Calculated properties

Mn2VF6 (space group No. 136) / r2SCAN with spin–orbit coupling / orbital magnetic moment of vanadium with spins along c -0.026 μB / mL(V) with spins along the a direction -0.027 μB
KTlReBr6 (space group No. 163) / r2SCAN+rVV10 / calculated band gap 1.8 eV
HfTi2O6 (space group C2/m) / r2SCAN meta-GGA / Hf-site Vzz 42.9 ×10²¹ V/m² / ηQ(Hf) 0.16 / absolute value of the nuclear quadrupole coupling constant of hafnium 3492 MHz / highest pure quadrupole resonance frequency of hafnium 746 MHz / Ti-site Vzz 3.07 ×10²¹ V/m² / ηQ(Ti) 0.65
PdAu8In2 (space group No. 12) / r2SCAN meta-GGA / calculated band-gap energy (incl. SOC) 0.00 eV
KSO2Cl (space group P21) / r2SCAN shifted to the HSE06 gap / static refractive index n(0) 1.65 / high-frequency dielectric constant 2.73 / index of refraction at 589 nm 1.70 / long-wavelength birefringence 0.213 / Δn(589 nm) 0.256 / Abbe's number 20
Sr2Ca6Pt (space group No. 225) / r2SCAN meta-GGA / ΔEf -0.3 eV per atom
Fr2DyAgF6 (space group No. 225) / r2SCAN meta-GGA / CBM effective mass 0.46 m0
BaFeO2Br (space group No. 12) / r2SCAN+U / atomic volume 22 Å³/atom